Computed values

Q: What does transition-state theory on rev-vdW-DF2//r2SCAN+rVV10 give for the reaction Mo(CO)6 → Mo(CO)5* + CO* at a full inhibitor layer of benzenethiol (bound by PhSH → C6H5S* + ½ H2; 2.8 per nm²), less one molecule per cell, on bare (100) face of TiN (1.78 nm² supercell, gas pressure 10 Pa) (remark: not checked against measurements; its electronic state is in doubt; the inhibitors move aside, over an unknown barrier; the product can fall back, so it assumes a further step that takes 1 s; with estimated vibrations)?
A: The log10 of the site-normalized net reaction rate in s⁻¹ at 150 °C, with competing channels neglected is -7.9, the log10 of the site-normalized net reaction rate in s⁻¹ at 250 °C, with competing channels neglected is -9.4 and the log10 of the site-normalized net reaction rate in s⁻¹ at 350 °C, with competing channels neglected is -10.4.

Task: estimate the transition-state theory on optB88-vdW//r2SCAN+rVV10 result for MoF6 adsorbed on a full inhibitor layer of ethanol (bound by EtOH → C2H5O* + ½ H2; 6.7 per nm²) on bare W(110) (1.48 nm² cell, gas at 10 Pa) (remark: not checked against measurements; it binds more strongly between the inhibitors; the adsorbed precursor is ionized, so this holds only at about one per cell; with estimated vibrations).
Answer: log10 θ_eq of the intact molecule at 400 °C, neglecting reactions 0.0

Task: estimate the transition-state theory on r2SCAN+rVV10 result for the reaction [C4H9S]* + AlEt3 → Et* + [C4H9S]AlEt2 (AlEt3 = triethylaluminium) at a full inhibitor layer of butanethiol (bound by BuSH → C4H9S* + ½ H2; 5.7 per nm²), less one molecule per cell, on bare Ru(0001) surface (1.57 nm² supercell, gas pressure 10 Pa) (remark: not checked against measurements; no saddle was found; the products lie above the transition state; with estimated vibrations).
Answer: log10 of the site-normalized net reaction rate in s⁻¹ at 150 °C, with competing channels neglected -10.5, log10 of the site-normalized net reaction rate in s⁻¹ at 250 °C, with competing channels neglected -7.6 and log10 of the site-normalized net reaction rate in s⁻¹ at 350 °C, with competing channels neglected -5.8

Q: What does transition-state theory on r2SCAN+rVV10 give for the reaction C4H11O3Si* + H* → C4H10 + H2O3Si* at a full inhibitor layer of butyltrihydroxysilane (bound by Si(nBu)(OH)3 + OH* → SiC4H11O3* + H2O; 4.2 per nm²) on amorphous HfO2 with 6.7×10¹⁴ OH/cm² (surface cell area 1.19 nm²) (remark: this method missed its lab check on layers' densities and losses; a higher saddle may lie on the way; one patch of a glass that a learned potential made; other bonds change too; with estimated vibrations)?
A: The log10 of the forward pre-exponential factor (in s⁻¹) at 250 °C is 13.2 and the log10 of the forward rate coefficient in s⁻¹ at 250 °C is -14.8.

Q: What does transition-state theory on rev-vdW-DF2//r2SCAN+rVV10 give for the reaction [C5H4N]* + Ru(tmm)(CO)3 → [C5H4N]Ru(tmm)(CO)2* + CO (Ru(tmm)(CO)3 = tricarbonyl(trimethylenemethane)ruthenium) at a full inhibitor layer of pyridine (bound by pyridine → C5H4N* + ½ H2; 4.7 per nm²) on bare Cu(111) (1.48 nm² cell, gas at 10 Pa) (remark: not checked against measurements; from a constrained structure, not a true saddle; the final products' energy is unknown; with estimated vibrations)?
A: The log10 of the site-normalized net reaction rate in s⁻¹ at 150 °C, with competing channels neglected is -35.2, the log10 of the site-normalized net reaction rate in s⁻¹ at 250 °C, with competing channels neglected is -28.7 and the log10 of the site-normalized net reaction rate in s⁻¹ at 350 °C, with competing channels neglected is -24.2.

Task: estimate the ωB97M-V//r2SCAN+rVV10 result for the reaction O-H* + HfCp(NMe2)3 → O-Hf(C5H5)(NMe2)2* + HNMe2 (HfCp(NMe2)3 = (cyclopentadienyl)tris(dimethylamido)hafnium) on Si(100)-(2×1), with one OH and one H on each dimer, and every OH on the same side of the row (1.18 nm² cell) (remark: not checked against measurements).
Answer: ΔE_rxn (separated reactants → adsorbed products) -2.00 eV, reaction energy from the separated reactants to the separated products -1.38 eV, reaction energy from the separated reactants to the separated products, with the surface annealed -1.64 eV and energy of desorption of the volatile product 0.62 eV

Task: estimate the transition-state theory on rev-vdW-DF2//r2SCAN+rVV10 result for the reaction O-H* + MoCl5 → O-MoCl4* + HCl at a full inhibitor layer of (dimethylamino)trimethylsilane (bound by SiMe3(NMe2) + H* → SiC3H9* + C2H7N; 2.5 per nm²), less one molecule per cell, on OH-terminated α-cristobalite SiO2(101) (single silanols, 4.9 OH/nm²) (1.63 nm² supercell, gas pressure 10 Pa) (remark: not checked against measurements; an unconfirmed saddle; with estimated vibrations).
Answer: Arrhenius E_a of the reaction from the adsorbed state at 400 °C 0.47 eV, common logarithm of the forward reaction rate coefficient (per second, from the adsorbed state) at 400 °C 7.2, log10(k_rev/s⁻¹) at 400 °C 10.9 and log10 γ (γ = reaction probability per collision) at 400 °C -5.3

Q: What does ωB97M-V//r2SCAN+rVV10 give for H2O adsorbed on a full inhibitor layer of butylphosphonic acid (bound by BuPO3H2 + OH* → PC4H10O3* + H2O; 1.4 per nm²) on a-WO3 with 4.1 OH/nm² (W native oxide model) (surface cell area 1.46 nm²) (remark: r2SCAN+rVV10 missed its lab check on layers' densities and losses; one patch of a glass that a learned potential made)?
A: The adsorption energy for molecular (undissociated) adsorption, negative if favourable is -0.56 eV.